Calculated properties

## V_O near the a-ZrO2/a-Al2O3 interface, 5.2 Å into the amorphous Al2O3 from interface 2, at a site bonded to 3 Al
r²SCAN results
remark: one site in one model; a metastable level in HSE06; the same calculation in HSE06 missed its lab check
thermodynamic transition level ε(+1/0) relative to the valence band maximum of amorphous ZrO2: 2.79 eV